Calculated properties

| crystal | space group | case | method | remark | result |
|---|---|---|---|---|---|
| ReRh2 | Cmcm | - | GGA-PBEsol | - | wavenumber of the lowest-lying optical phonon at the Brillouin zone centre (negative if imaginary) 104.3 cm^-1 |
| Mg2HgZn2Te5 | R3m, rhombohedral | - | r²SCAN | - | wavenumber of the lowest-lying optical phonon at the Brillouin zone centre (negative if imaginary) 17.87 cm^-1; average lattice thermal conductivity at 300 K 2.416 W/m·K; phonon thermal conductivity perpendicular to the c-axis at 300 K 3.177 W/m·K; mean phonon thermal conductivity κph at 300 K, excluding phonon-isotope scattering 2.479 W/m·K |
| ZnS (zinc sulfide) | P3m1, trigonal | (10-10) biaxial strain, ε = -1% | HSE | - | wavenumber of the lowest-lying optical phonon at the Brillouin zone centre (negative if imaginary) 27.36 cm^-1 |
| Cu5Sn | C2/m, monoclinic | keeping the Pt5Sn lattice | PET-OMat-S (machine-learned potential) | doubtful: it relaxed to a cell whose proportions differ from the given one's by over 8% | wavenumber of the lowest-lying optical phonon at the Brillouin zone centre (negative if imaginary) 27.00 cm^-1 |
| TiRu2PtAl2 | Cmmm, orthorhombic | - | PET-OMAD-S (machine-learned potential) | - | wavenumber of the lowest-lying optical phonon at the Brillouin zone centre (negative if imaginary) 111.7 cm^-1 |
| 3R beta-CuCNS | R3m | - | r2SCAN+D4 | - | wavenumber of the lowest-lying optical phonon at the Brillouin zone centre (negative if imaginary) 120.2 cm^-1; orientationally averaged electronic relative permittivity εr,∞ 4.663; directionally averaged long-wavelength refractive index 2.159; birefringence (ne − no) 0.568 |
| Co3Si | P63/mmc | - | PET-MAD-S 1.6 (machine-learned potential) | - | wavenumber of the lowest-lying optical phonon at the Brillouin zone centre (negative if imaginary) 73.28 cm^-1 |
| Nb4Mo3Ru | Pmmm, orthorhombic | - | r²SCAN | - | wavenumber of the lowest-lying optical phonon at the Brillouin zone centre (negative if imaginary) 99.58 cm^-1 |
| Ag2AuCu | P4/mmm, tetragonal | - | GGA-PBEsol | - | wavenumber of the lowest-lying optical phonon at the Brillouin zone centre (negative if imaginary) 72.48 cm^-1; phonon-limited in-plane resistivity ρab at 300 K 2.515 uOhm cm; phonon-induced electrical resistivity in the c direction at 300 K 2.773 uOhm cm; total EPC strength λ 0.161; electron mean free path λ (300 K) 34.84 nm |
| orthorhombic silicon diselenide | - | - | r2SCAN+D3(BJ) | - | wavenumber of the lowest-lying optical phonon at the Brillouin zone centre (negative if imaginary) 51.69 cm^-1; average lattice thermal conductivity at 300 K 5.860 W/m·K; mean phonon thermal conductivity κph at 300 K, excluding phonon-isotope scattering 6.120 W/m·K |
| VMnGa | I4mm, tetragonal | -1.5% strain applied along the [001] axis | PET-OMat-S (machine-learned potential) | - | wavenumber of the lowest-lying optical phonon at the Brillouin zone centre (negative if imaginary) 183.7 cm^-1 |
| MgHg2ZnTe4 | Pmm2 | on the lattice of CdHg2ZnTe4 | GGA-PBEsol | - | wavenumber of the lowest-lying optical phonon at the Brillouin zone centre (negative if imaginary) 23.70 cm^-1 |
| Fr6O2IBr | P-6m2 | - | r²SCAN | - | wavenumber of the lowest-lying optical phonon at the Brillouin zone centre (negative if imaginary) 12.37 cm^-1; orientationally averaged electronic relative permittivity εr,∞ 3.435; directionally averaged long-wavelength refractive index 1.853 |
| ZrTe2 (zirconium ditelluride) | R-3m, rhombohedral | P = 3 GPa | r2SCAN+D3(BJ) | - | wavenumber of the lowest-lying optical phonon at the Brillouin zone centre (negative if imaginary) 105.2 cm^-1 |
| Sr4SbBiO | I4mm, tetragonal | - | r²SCAN | - | wavenumber of the lowest-lying optical phonon at the Brillouin zone centre (negative if imaginary) 59.71 cm^-1; orientationally averaged electronic relative permittivity εr,∞ 7.594; directionally averaged long-wavelength refractive index 2.756 |
| Al7P2As2Sb3 | I-4m2, tetragonal | - | r²SCAN | - | wavenumber of the lowest-lying optical phonon at the Brillouin zone centre (negative if imaginary) 50.80 cm^-1; average lattice thermal conductivity at 300 K 30.30 W/m·K; mean phonon thermal conductivity κph at 300 K, excluding phonon-isotope scattering 30.77 W/m·K |